First-principles data

PBEsol on HSE06 geometries gives Ca on Sn's site in rutile SnO2 (P42/mnm) (charge -1, spin 1/2, about Cs symmetry, nucleus: Sn with 6 O at 2.06 to 2.08 Å, 3.58 Å from the atom with the most spin) (remark: the isotropic part lacks core polarization) a Fermi contact term of the ¹¹⁹Sn hyperfine interaction of 25.3 MHz and an anisotropic part (A∥ − a)/2 of the ¹¹⁹Sn hyperfine interaction of -0.29 MHz.